ωB97M-V without VV10//ωB97X-D3(BJ) gives gaseous SnHCl2 (name: dichlorohydridotin) (remark: not checked against measurements) a mean static electronic polarizability of 10.5 Å³.
ωB97M-V without VV10//ωB97X-D3(BJ) predicts that gaseous HfH3 (name: hafnium trihydride) (remark: not checked against measurements) has a mean static electronic polarizability of 8.48 Å³.